{"compound": "CaAcMo2O8", "space_group": "I-4, tetragonal", "method": "r2SCAN+U", "enthalpy of formation [eV atom⁻¹]": -2.73}
{"compound": "Ba2InGeTe5", "space_group": "Cmc21", "method": "r2SCAN+rVV10", "enthalpy of formation [eV atom⁻¹]": -1.05}
{"compound": "MgPt3Si", "space_group": "Cm, monoclinic", "method": "r2SCAN", "enthalpy of formation [eV atom⁻¹]": -0.74}
{"compound": "K2LiUBr6", "space_group": "Fm-3m, cubic", "method": "r2SCAN+U", "enthalpy of formation [eV atom⁻¹]": -1.82}
{"compound": "Ba2CaPt4Sb3", "space_group": "P-4m2, tetragonal", "method": "r2SCAN+rVV10", "enthalpy of formation [eV atom⁻¹]": -0.95}
{"compound": "Am(BF4)2", "space_group": "C2/m", "method": "r2SCAN", "enthalpy of formation [eV atom⁻¹]": -3.33}
{"compound": "Rb6ZnBr8", "space_group": "R-3", "method": "r2SCAN+rVV10", "enthalpy of formation [eV atom⁻¹]": -1.75}
{"compound": "CrHf3S6", "space_group": "R-3, rhombohedral", "method": "r2SCAN", "enthalpy of formation [eV atom⁻¹]": -1.62}
{"compound": "CaB5O8(OH)·H2O", "space_group": "P21/c, monoclinic", "method": "r2SCAN+rVV10", "enthalpy of formation [eV atom⁻¹]": -2.40}
{"compound": "BaAgI3", "space_group": "C2/m, monoclinic", "method": "r2SCAN+rVV10", "enthalpy of formation [eV atom⁻¹]": -1.32}
{"compound": "SmBiO2Br2", "space_group": "P4mm, tetragonal", "method": "r2SCAN+rVV10", "enthalpy of formation [eV atom⁻¹]": -2.27}
{"compound": "Ce2VZnAs2O2", "space_group": "P-4m2", "method": "r2SCAN", "enthalpy of formation [eV atom⁻¹]": -2.02}
{"compound": "Ag3Ge4Te8", "space_group": "C2/m", "method": "r2SCAN+rVV10", "enthalpy of formation [eV atom⁻¹]": -0.01}
{"compound": "Cs2AuHI6", "space_group": "I4/mmm", "method": "r2SCAN+rVV10", "enthalpy of formation [eV atom⁻¹]": -0.79}
{"compound": "Tl2PuF6", "space_group": "Immm", "method": "r2SCAN+U", "enthalpy of formation [eV atom⁻¹]": -3.05}
{"compound": "CaLaSeS", "space_group": "R3m", "method": "r2SCAN+rVV10", "enthalpy of formation [eV atom⁻¹]": -2.33}
{"compound": "BaCuMgTe3", "space_group": "Cmcm, orthorhombic", "method": "r2SCAN+rVV10", "enthalpy of formation [eV atom⁻¹]": -1.01}
{"compound": "CsRb2MgF5", "space_group": "Immm, orthorhombic", "method": "r2SCAN", "enthalpy of formation [eV atom⁻¹]": -3.24}
{"compound": "Na2CaP2O7", "space_group": "P-1, triclinic", "method": "r2SCAN", "enthalpy of formation [eV atom⁻¹]": -2.69}
{"compound": "Zr2Rh3Zn2", "space_group": "C2/m, monoclinic", "method": "r2SCAN", "enthalpy of formation [eV atom⁻¹]": -0.72}
{"compound": "La5CoZn2", "space_group": "Pbam", "method": "r2SCAN", "enthalpy of formation [eV atom⁻¹]": -0.17}
{"compound": "Ba2InSbTe5", "space_group": "Cmc21, orthorhombic", "method": "r2SCAN+rVV10", "enthalpy of formation [eV atom⁻¹]": -1.13}
{"compound": "La3GaSi2", "space_group": "Pnma, orthorhombic", "method": "r2SCAN", "enthalpy of formation [eV atom⁻¹]": -0.73}
{"compound": "ScIr2Ga7", "space_group": "I4/mmm, tetragonal", "method": "r2SCAN", "enthalpy of formation [eV atom⁻¹]": -0.50}
{"compound": "La2Ir4BiSb3", "space_group": "P-4m2, tetragonal", "method": "r2SCAN", "enthalpy of formation [eV atom⁻¹]": -0.64}
{"compound": "LiSeF5", "space_group": "Cc, monoclinic", "method": "r2SCAN", "enthalpy of formation [eV atom⁻¹]": -2.18}
{"compound": "NaSbH2Cl8", "space_group": "C2/m, monoclinic", "method": "r2SCAN+rVV10", "enthalpy of formation [eV atom⁻¹]": -1.05}
{"compound": "Sr3AtO6", "space_group": "R-3", "method": "r2SCAN", "enthalpy of formation [eV atom⁻¹]": -2.11}
{"compound": "Cu2AuZn8", "space_group": "Imm2", "method": "r2SCAN", "enthalpy of formation [eV atom⁻¹]": -0.08}
{"compound": "CoPd9Zn2", "space_group": "P4/mmm", "method": "r2SCAN", "enthalpy of formation [eV atom⁻¹]": -0.21}
{"compound": "K4NpO2(SO4)2Cl", "space_group": "P2/c", "method": "r2SCAN+U", "enthalpy of formation [eV atom⁻¹]": -2.32}
{"compound": "BiFe2ScO6", "space_group": "R3, rhombohedral", "method": "r2SCAN+U", "enthalpy of formation [eV atom⁻¹]": -2.12}